Calculations on the (110) surface of Co2Pt (I4/mmm) (5.6 Å film) with r²SCAN yield a work function Φ of 4.9 eV. With r²SCAN, we obtain for the (010) surface of monoclinic Mo2SiGe3 (Cm) (6.5 Å thick film) a work function Φ of 4.7 eV.